Computed values

r²SCAN ΔSCF on r²SCAN+rVV10 geometries run on hydroxylated m-ZrO2(-111) slab with 4.5 bridge-bonded OH per nm² of surface, Zr atom (bonded to 4 N, and to 2 O of the surface) of intact adsorbed Zr(NMe2)4, coverage 0.75 per nm² (remark: its lab check passed, but had no case like this; its calibration, in a metal, may not carry over; a bond of the surface opens; less sure for a transition metal in a compound) finished: Zr 3d5/2 core-level binding energy (CLBE, from the surface's pre-adsorption vacuum level, aligned to one measured peak) = 185.57 eV